Calculations on Fe_Pt (next to 12 Pt) in Pt₇Cu [Fm3̄m, cubic] (1 in 28) with TM (remark: doubtful) yield a net spin magnetisation per cell of 4.013 Bohr magnetons.
Calculations on S substituting for F in a sheet of UO2F2 (1 in 14) with PBEsol yield a net spin magnetisation per cell of 1 Bohr magnetons and a maximum local spin moment of 0.589 Bohr magnetons.
Calculations on Nb_Cr (site 2 of 2) in ScAgCr₂O₈ [I4̄m2, tetragonal] (1 in 6) with PBEsol yield a net spin magnetisation per cell of 0.999 Bohr magnetons and a maximum local spin moment of 0.249 Bohr magnetons.
With r2SCAN, we obtain for Mg_Ti in LiNbO3-type zinc metatitanate [R3c, rhombohedral] (25% Mg) a net spin magnetisation per cell of 2 Bohr magnetons and a maximum local spin moment of 0.402 Bohr magnetons.